Calculated properties

CuCd15Ge15BiAs32 (P-4) was studied in r²SCAN, where its formation energy equals -0.13 eV/atom. NiCoSi (Pnma) was studied in r²SCAN, where its formation energy equals -0.41 eV/atom. Within r²SCAN, Nb6AlBi (P4/nmm) is found to have a density of 8.44 g/cm³, an energy above competing phases of 51 meV/atom, a cohesive energy of 5.66 eV/atom and a states at Fermi level of 0.64 per eV per atom. The (011) surface plane of VO2(M1) was studied in r²SCAN, where its adsorption energy of H2O by r2SCAN equals -0.77 eV. The (11-2) surface plane of ScNiO3 (P21/c) was studied in r²SCAN, where its work function equals 6.09 eV. Within HSE06, PbS2 (Pa-3) is found to have a calculated least direct gap of 1.83 eV. Within r²SCAN, the (10-10) surface plane of Ga2Ta2C (P63/mmc) is found to have a work function of 4.13 eV. Within r²SCAN, the (112) surface plane of Sn3Ga5In7Zr5 (I4/m) is found to have a surface energy of 0.86 J/m2. The (100) surface plane of Ge3Mo2O12 (P21/c) was studied in HSE06, as a correction to r2SCAN+rVV10, where its ionisation energy by HSE06 equals 8.85 eV and its electron affinity by HSE06 equals 6.44 eV. Within r²SCAN, the (0001) surface of ThOsAlH2 (P63/mmc) is found to have a work function of 2.36 eV. Within r²SCAN, the (0001) surface plane of AlPtLi3 (R3m) is found to have a surface energy of 0.65 J/m2. Within r²SCAN, Ir8CuO18 (P2/m) is found to have a calculated band gap of 0.00 eV. Ti2SrTl2O6 (I4/mmm) was studied in PBEsol, where its calculated least direct gap equals 1.83 eV. Within r²SCAN, the (102) surface plane of Ni5Te3 (Pmmn) (spin-unpolarized) is found to have a work function of 4.43 eV. Within r²SCAN, Zr5Hf4N10 (P63/mmc) is found to have a formation energy of -1.83 eV/atom. Zn4PS2Cl (I-42m) was studied in r²SCAN, where its calculated band gap equals 2.35 eV.